crystal  symmetry  method  result  lab value
perovskite RbMnF3  -  r²SCAN  mass density 4.32 g cm⁻³; E_hull (compound itself excluded from the hull) -36 meV per atom; cohesive energy E_c 4.33 eV per atom  density 4.298 g/cm³ (single crystal, 298 K, X-ray lattice constant)
MnCo2B3  No. 62  r²SCAN  enthalpy of formation -0.30 eV per atom  -
CsBSe3  No. 14  r2SCAN+rVV10  incompressibility 18 GPa  -
Na2TaNbO6  No. 146  G0W0@r2SCAN  calculated E_g,dir − E_g (G0W0, no excitonic effects) 0.00 eV  -